Calculated properties

## BiPtSr in P-6m2, #187
r2SCAN+rVV10 results
calculated band gap with spin-orbit coupling: 0.00 eV

## Cu2Mg3Y2 in C2/m, #12
r2SCAN results
unscreened plasma energy of free electrons: 4.46 eV
least unscreened plasma energy over polarisations: 3.90 eV
lowest plasmon: 12.02 eV
plasmonic quality −ε1/ε2 at 633 nm: 0.76
sunlight absorbed by an opaque piece: 31 %
daylight through a 10 nm film: 34 %

## Zn16AuLa2 in R3m, #160
r2SCAN results
absorption of a small sphere in water (400 to 700 nm): 12 μm²/μm³
absorption of a small sphere in water (700 to 1350 nm): 3.8 μm²/μm³

## BiGa4Au3Sr2 in P-4m2, #115
r2SCAN results
states at Fermi level with spin-orbit coupling: 0.34 per eV per atom

## C28H32O4S2 in P-1
r2SCAN+rVV10 results
formation energy: -0.17 eV per atom

## TiCs2Br4F2 in C2/m, #12
HSE06 results
calculated band gap: 2.83 eV

## Ga3Cu4NiCa2 in P-4m2, #115
r2SCAN results
interband ε2 (0.5 eV): 87
interband ε2 (0.75 eV): 40
interband ε2 (1 eV): 28
interband ε2 (1.25 eV): 24
interband ε2 (1.5 eV): 21
interband ε2 (2 eV): 12

## ScTlLi2Cl6 in R-3, #148
r2SCAN+rVV10 results
formation energy: -2.09 eV per atom